{"formula": "single-layer α-In2Se3-structured In2SeTe2 with atomic planes Se/In/Te/In/Te from the bottom up", "case": "polar phase with the 4-coordinated metal on the bottom, coherent switching at fixed cell from the state with the 4-fold metal below and 6-fold above, s: path length over all atoms", "xc": "r2SCAN+rVV10", "remark": "not checked against measurements; rough, as the gap is nearly or fully closed", "electrostatic potential difference Δφ at reaction coordinate s = 5.27 Å, vacuum above minus below [V]": 1.36}